When a surface O atom (bonded to 2 H and Zn; donating 2 H bonds to O; 0.6 Å above the adsorbate-free surface's top heavy atom) beside reacted acetylacetone (enol) (split into C5H7O2 (on Zn) and H (on O)) on hydroxylated wurtzite ZnO(0001), with 5.6 bridging OH per nm² (coverage 0.92 per nm²) is calculated with r2SCAN ΔSCF on r2SCAN+rVV10 geometries (remark: the slab has an unscreened polarization field; other products may be lower), the final-state (screening) contribution to the O 1s binding energy shift from the substrate line is 1.80 eV.